Computed values

| Crystal | Case | Method | Remark | La segregation energy with respect to the middle of the slab (negative values favour segregation) [eV per La] |
|---|---|---|---|---|
| vacuum-separated HfO2 (111) slab containing 6 cation layers and constructed from the monoclinic structure (space group P21/c) | no surface passivation, La incorporated on Hf sites of the uppermost cation layer, 2 per 49 Å² cell along with 1 oxygen vacancy | LDA on r2SCAN+rVV10 geometries | the same calculation in r2SCAN+rVV10 missed its lab check | -1.653 |